First-principles data

CsAg3TiSe4 (P-43m); r2SCAN+rVV10 shifted to the HSE06 gap; n_∞: 2.31; ion-clamped dielectric constant: 5.33; 589 nm refractive index: 2.50; direct absorption edge (α = 1 μm⁻¹): 2.94 eV; calculated absorption onset energy minus bandgap: 0.83 eV; direct absorption edge (α = 10 μm⁻¹): 3.10 eV
monoclinic Y2Pd2Si (C2/c, #15); r2SCAN; reflectivity for light of wavelength 450 nm: 45 %; reflectivity for light of wavelength 550 nm: 52 %; reflectivity for light of wavelength 633 nm: 55 %; reflectivity for light of wavelength 650 nm: 56 %
SbI3Br2Cl6 (P-1); r2SCAN+rVV10 shifted to the HSE06 gap; refractive index n at 32° from [010] (λ = 589 nm): 1.87; refractive index at 589 nm at 21° to the c axis: 2.58; n (λ = 589 nm, E at 30° to a): 2.74
monoclinic CsIBr6 (C2/m, #12); r2SCAN+rVV10 shifted to the HSE06 gap; n (λ = 589 nm, E at 29° to a): 2.43; refractive index for 589 nm light polarised parallel to the b-axis: 4.04; refractive index at 589 nm at 45° to the c axis: 5.03
monoclinic Cs3GeAsSe5 (P21/c, #14); r2SCAN+rVV10; EFG tensor eigenvalue V_zz for Ge: -9.00 ×10²¹ V/m²; Ge quadrupolar asymmetry parameter η_Q: 0.59; size of the Ge NMR quadrupolar coupling C_Q: 42.7 MHz; highest Ge NQR frequency: 6.90 MHz; EFG tensor eigenvalue V_zz for As: -19.2 ×10²¹ V/m²; As quadrupolar asymmetry parameter η_Q: 0.39
TiV2Mo (P4/mmm); r2SCAN; CIELAB lightness L*: 80; CIELAB a* (+ red, − green): 1; b*: 2; C*: 2
hexagonal TiV2B6 (P6/mmm, #191); r2SCAN; elastic constant C11: 704 GPa; elastic constant C12: 100 GPa; elastic constant C13: 120 GPa; elastic constant C33: 487 GPa; elastic constant C44: 250 GPa
orthorhombic CeRh2O5 (Pnma, #62); r2SCAN; effective hole mass parallel to a: 2.6 mₑ; b-axis hole effective mass: 8.1 mₑ; c-axis hole mass m_h,c: 13 mₑ
orthorhombic CsMnTiOF5 (Imma, #74); r2SCAN+U shifted to the HSE06 gap; refractive index along the a axis at 589 nm: 1.88; refractive index for 589 nm light polarised parallel to the b-axis: 1.59; refractive index for 589 nm light polarised parallel to the c-axis: 1.60
trigonal NiS2O6F2 (P-3, #147); r2SCAN+U+rVV10 shifted to the HSE06 gap; refractive index perpendicular to the c axis at 589 nm: 1.61; refractive index for 589 nm light polarised parallel to the c-axis: 1.54
triclinic C14H8Cl2 (P-1, #2); r2SCAN+rVV10; hole mass 27° off the bc-plane normal: 2.3 mₑ; effective mass of holes at an angle of 5° to [1−10]: 4.1 mₑ; hole effective mass at 4° from the normal to the ab plane: 14 mₑ
triclinic Sr(ClO4)2·4H2O (P-1, #2); r2SCAN; r²SCAN energy gap without spin-orbit interaction: 6.46 eV
cubic Y12Ni6Sb (Im-3, #204); r2SCAN; electronic density of states at the Fermi level N(E_F): 0.90 per eV per atom
YbP (Fm-3m); r2SCAN; enthalpy of formation: -1.44 eV per atom
monoclinic NaBaRu2O8 (C2/m, #12); r2SCAN; total magnetic moment per atom: 0.00 μB per atom
orthorhombic ZrNiSi3 (Cmmm, #65); r2SCAN; average volume per atom: 14.9 Å³ per atom